Calculated properties

At the r²SCAN, with a whole hole level, BaSrRuNbO6 in Fddd (element: O, hole: whole) (remark: may be 1 to 2 eV off in a magnet with no gap) shows a position of the first maximum in the first derivative of the full-core-hole O K-edge XAS spectrum of 530.4 eV, a position of the lowest-energy peak in the oxygen K-edge X-ray absorption spectrum calculated with a full 1s core hole of 531.2 eV and an energy of the strongest O K-edge peak (full core hole) of 535.2 eV.